reaction (Cp)* → cyclo[CCHCHCHCH]* + H* on Rh(111) precovered with 9.9 O per nm², periodic surface cell of 1.01 square nanometres; r²SCAN+rVV10//rev-vdW-DF2 (remark: the same calculation in rev-vdW-DF2 missed its lab check on clean surfaces' barriers; the layer rearranges into a higher form than its reference, and a lower one may exist; the search may have missed a lower arrangement of the layer; the slab's lower magnetic state isn't used); energy barrier for the surface reaction from the adsorbed initial state: 1.69 eV; activation energy of the reverse reaction from the separately adsorbed products: 0.37 eV; transition-state energy relative to that on the clean surface, both referenced to the gas phase: 1.75 eV
hydrogen transfer from adsorbed CH₂N to the Si-terminated (101̄1) surface of hexagonal MoSi₂ to form adsorbed HCN; RPBE//rev-vdW-DF2; energy barrier for the surface reaction from the adsorbed initial state: 0.85 eV
surface reaction WOF_ads → WO_ads + F_ads on single-crystal W(110); optB88-vdW//rev-vdW-DF2 (remark: the same calculation in rev-vdW-DF2 missed its lab check); energy barrier for the surface reaction from the adsorbed initial state: 1.24 eV
dissociation of adsorbed COOH into adsorbed CO and OH on the Si-terminated C54 TiSi₂(111) surface; r²SCAN+rVV10//rev-vdW-DF2 (remark: the same calculation in rev-vdW-DF2 missed its lab check); energy barrier for the surface reaction from the adsorbed initial state: 0.76 eV
scission of surface-bound BH₂OH into surface-bound BH₂ and OH on Ru(0001); r²SCAN+rVV10//rev-vdW-DF2 (remark: the same calculation in rev-vdW-DF2 missed its lab check); energy barrier for the surface reaction from the adsorbed initial state: 1.46 eV; transition-state energy referenced to the vapor-phase reactant: -1.05 eV
IrO* dissociation to Ir* and O* on the Ir(211) surface; rev-vdW-DF2 (remark: this method missed its lab check; the barrier may be too low, as DFT didn't follow the whole path); energy barrier for the surface reaction from the adsorbed initial state: 1.12 eV
the reaction MoCpN* → MoN* + (Cp)* on Mo/N-terminated β-Mo2N(001); rev-vdW-DF2 (remark: this method missed its lab check; DFT didn't follow the whole path); energy barrier for the surface reaction from the adsorbed initial state: 0.95 eV
SiH₃Cl(ads) → SiH₃(ads) + Cl(ads) on Si-terminated NiSi₂(111); optB88-vdW//rev-vdW-DF2 (remark: the same calculation in rev-vdW-DF2 missed its lab check); energy barrier for the surface reaction from the adsorbed initial state: 0.62 eV; transition-state energy referenced to the vapor-phase reactant: 0.25 eV
elementary step cyclo[C(CH₂CH₃)(SiH₃)CHCHCHCH]* → C5H4Et* + SiH₃* on IrSi(011) (Si termination, cell axes b < a < c); rev-vdW-DF2 (remark: this method missed its lab check; a much lower path may exist; it probably has a faster way to split; further bonds break past the saddle); energy barrier for the surface reaction from the adsorbed initial state: 1.40 eV; transition-state energy referenced to the vapor-phase reactant: -0.37 eV
reaction C2* → 2 C* on Sc/Si-terminated ScSi(010) (axes c < a < b); RPBE//rev-vdW-DF2; energy barrier for the surface reaction from the adsorbed initial state: 2.55 eV
the reaction NH2N* → NHN* + H* on Hf/N-terminated HfN(100); RPBE//rev-vdW-DF2 (remark: the program warned about an electronic state); energy barrier for the surface reaction from the adsorbed initial state: 0.80 eV
reaction CHC* → C2* + H* on Si-terminated ZrSi2(021) (axes c < a < b); rev-vdW-DF2 (remark: this method missed its lab check); energy barrier for the surface reaction from the adsorbed initial state: 1.24 eV
AlH(CH₃)₂Cl(ads) → AlH(CH₃)₂(ads) + Cl(ads) on Al-terminated Al₃Ta(110); r²SCAN+rVV10//rev-vdW-DF2 (remark: the same calculation in rev-vdW-DF2 missed its lab check); energy barrier for the surface reaction from the adsorbed initial state: 0.40 eV
NiI₂* dissociation to NiI* + I* on the NiAl(110) surface exposing both Al and Ni; RPBE//rev-vdW-DF2; energy barrier for the surface reaction from the adsorbed initial state: 0.47 eV
SiClI₃(ads) → SiI₃(ads) + Cl(ads) on Si-terminated TaSi₂(101̄2); optB88-vdW//rev-vdW-DF2 (remark: the same calculation in rev-vdW-DF2 missed its lab check; the path may rise further; only an estimate, as no saddle converged; further bonds break past the saddle); energy barrier for the surface reaction from the adsorbed initial state: 0.23 eV; transition-state energy referenced to the vapor-phase reactant: -0.55 eV
the reaction Al(CH3CH(CH2)CH3)2F* → Al(CH3CH(CH2)CH3)F* + CH3CH(CH2)CH3* on Al-terminated γ-TiAl(110); r²SCAN+rVV10//rev-vdW-DF2 (remark: the same calculation in rev-vdW-DF2 missed its lab check; the slab's lower magnetic state isn't used); energy barrier for the surface reaction from the adsorbed initial state: 0.16 eV; transition-state energy referenced to the vapor-phase reactant: -1.77 eV
surface reaction cyclo[C(CH₂)CHCHCHCHCH](ads) → cyclo[C(CH)CHCHCHCHCH](ads) + H(ads) on Mo(110); rev-vdW-DF2 (remark: this method missed its lab check); energy barrier for the surface reaction from the adsorbed initial state: 0.80 eV
reaction CH3C* → CH3* + C* on N-terminated ε-TaN(10-11); rev-vdW-DF2 (remark: this method missed its lab check); energy barrier for the surface reaction from the adsorbed initial state: 1.75 eV
Al–F bond cleavage AlF* → Al* + F* on the Al/Rh-terminated (110) face of RhAl; rev-vdW-DF2 (remark: this method missed its lab check); energy barrier for the surface reaction from the adsorbed initial state: 1.56 eV; transition-state energy referenced to the vapor-phase reactant: -1.33 eV
surface reaction CH₂N* → CH₂* + N* on the Si-terminated PtSi(011) surface (axes b < a < c); optB88-vdW//rev-vdW-DF2 (remark: the same calculation in rev-vdW-DF2 missed its lab check; the surface itself rearranges; a much lower path may exist); energy barrier for the surface reaction from the adsorbed initial state: 2.19 eV
surface reaction CH₃CCH_ads → CH₃CC_ads + H_ads on single-crystal Co(0001); r²SCAN+rVV10//rev-vdW-DF2 (remark: the same calculation in rev-vdW-DF2 missed its lab check); energy barrier for the surface reaction from the adsorbed initial state: 1.13 eV; transition-state energy referenced to the vapor-phase reactant: -1.86 eV
dissociation of adsorbed SiHN(CH₃)₂ to adsorbed N(CH₃)₂ and SiH on Si-terminated TiSi(210) (lattice constants b < c < a); r²SCAN+rVV10//rev-vdW-DF2 (remark: the same calculation in rev-vdW-DF2 missed its lab check); energy barrier for the surface reaction from the adsorbed initial state: 1.08 eV
the reaction CCHNCC* → CCHNC* + C* on Ni(111); RPBE//rev-vdW-DF2; energy barrier for the surface reaction from the adsorbed initial state: 1.43 eV
elementary step WO(OH)Cl₂* + * → WO₂Cl₂* + H* on tetragonal WSi₂(112) with Si termination; optB88-vdW//rev-vdW-DF2 (remark: the same calculation in rev-vdW-DF2 missed its lab check; the surface itself rearranges); energy barrier for the surface reaction from the adsorbed initial state: 0.74 eV
SiH₂N(C(CH₃)(NCH₃))(CH₃)* → Me-amd* + SiH₂* on the Ni/Si-terminated NiSi(111) surface, Me-amd: N,N'-dimethylacetamidinate; r²SCAN+rVV10//rev-vdW-DF2 (remark: the same calculation in rev-vdW-DF2 missed its lab check); energy barrier for the surface reaction from the adsorbed initial state: 0.98 eV
decomposition of adsorbed SiH₂OCH(CH₂N(CH₃)₂)(CH₃) to adsorbed 1-dimethylamino-2-propoxide and adsorbed SiH₂ on Cu(111), dmap: 1-dimethylamino-2-propoxide; RPBE//rev-vdW-DF2; energy barrier for the surface reaction from the adsorbed initial state: 1.37 eV
the reaction CH3NCH* → CH3N* + CH* on Al-terminated RuAl(100); optB88-vdW//rev-vdW-DF2 (remark: the same calculation in rev-vdW-DF2 missed its lab check); energy barrier for the surface reaction from the adsorbed initial state: 1.42 eV
CH₃CH(CH₂)CH₃ ligand loss, Al(CH₃CH(CH₂)CH₃)Cl₂* → AlCl₂* + CH₃CH(CH₂)CH₃*, on the Al/Sc-terminated (111) face of Al₃Sc; r²SCAN+rVV10//rev-vdW-DF2 (remark: the same calculation in rev-vdW-DF2 missed its lab check); energy barrier for the surface reaction from the adsorbed initial state: 0.92 eV; transition-state energy referenced to the vapor-phase reactant: -1.05 eV
the reaction CH3OH* → CH3O* + H* on Si-terminated MnP-type RhSi(011) (axes b < a < c); RPBE//rev-vdW-DF2; energy barrier for the surface reaction from the adsorbed initial state: 0.35 eV; transition-state energy referenced to the vapor-phase reactant: 0.03 eV
SiBrCl₃(ads) → SiBrCl₂(ads) + Cl(ads) on Si-terminated Mo₅Si₃(110); RPBE//rev-vdW-DF2 (remark: the reactant is unbound in this method, so this means little); energy barrier for the surface reaction from the adsorbed initial state: 0.81 eV
surface reaction Al(CH₃CH(CH₂)CH₃)F(ads) → AlF(ads) + CH₃CH(CH₂)CH₃(ads) on IrAl(110) with Al/Ir termination; rev-vdW-DF2 (remark: this method missed its lab check); energy barrier for the surface reaction from the adsorbed initial state: 0.68 eV
elementary step cyclo[CH(SiI)CHCHCHCH]_ads → cyclo[CH(Si)CHCHCHCH]_ads + I_ads at the Si-terminated CoSi₂(111) surface; r²SCAN+rVV10//rev-vdW-DF2 (remark: the same calculation in rev-vdW-DF2 missed its lab check); energy barrier for the surface reaction from the adsorbed initial state: 0.37 eV